Computed values

intermetallic Cr₃Rh₅ [Cmmm, orthorhombic] / r2SCAN+SOC / magnetic anisotropy constant 0.31 MJ/m³ / magnetic anisotropy energy 0.071 meV per magnetic atom / spin magnetisation 0.16 T
potassium thallium plutonium oxide (K₂TlPuO₆) [Fm3̄m, cubic] / r2SCAN / distance to the next valence band of its spin 0.04 eV
U₂CoC₂H [Immm, orthorhombic] / r2SCAN / volume 12.5 Å³/atom
Sr₄Ge₅Si₂ [P2/m, monoclinic] / r2SCAN / mean Bader basin volume (Sr) 20.0 Å³ / mean Bader basin volume (Ge) 29.4 Å³ / mean Bader basin volume (Si) 25.4 Å³
potassium neodymium telluride (KNd₃Te₈) [P2₁/c, monoclinic] / r2SCAN+rVV10 (remark: 4f levels left out) / energy above hull 0.0 meV/atom / density 6.23 g/cm³ / formation energy with spin-orbit coupling -1.333 eV/atom
La6PdAg5 [Cmmm] / r2SCAN / interband ε2 (3 eV) 7.4 / interband ε2 (5 eV) 5.4
intermetallic Pd₆CuGa [P4/mmm, tetragonal] / r2SCAN / resistivity times mean free path along worst axis 8.47 ×10⁻¹⁶ Ω m²
Ba₂MnTeSe₂ [Pnma, orthorhombic] / r2SCAN+rVV10 / volume 32.0 Å³/atom
potassium palladium plutonium sulfide (KPdPuS₃) [Cmcm, orthorhombic] / r2SCAN / field gradient Vzz (K) 0.73 ×10²¹ V/m² / field gradient's asymmetry (K) 0.36 / quadrupole coupling size (K) 1.06 MHz / highest NQR line (K) 0.541 MHz
yttrium palladium germanide (YPdGe₃) [Cmmm, orthorhombic] / r2SCAN / reflectance (450 nm) 57 % / reflectance (550 nm) 54 % / reflectance (633 nm) 57 % / reflectance (650 nm) 58 %
francium americium fluoride (Fr₂AmF₈) [I4/mmm, tetragonal] / r2SCAN / nearest neighbours (Am–F) 2.11 Å / nearest neighbours (Fr–F) 3.11 Å
intermetallic Ag₂ZrSn [P4/mmm, tetragonal] / r2SCAN / field gradient Vzz (Sn) 27.1 ×10²¹ V/m² / field gradient's asymmetry (Sn) 0.00
C14 GdRu₂ / r2SCAN / theoretical band gap 0.00 eV
intermetallic Zr₂RuAl₃ [P6₃/mmc, hexagonal] / r2SCAN / theoretical band gap 0.00 eV
Sr3SnBr4F4 [P4mm] / HSE06 / theoretical least direct gap 4.29 eV / theoretical band gap with spin-orbit coupling 3.74 eV / theoretical least direct gap with spin-orbit coupling 4.21 eV
intermetallic Y₂NiPt₄Ga₃ [P4̄m2, tetragonal] / r2SCAN / width of hyperbolic range 0.00 eV / mean interband ε2 from 800 to 2500 nm 41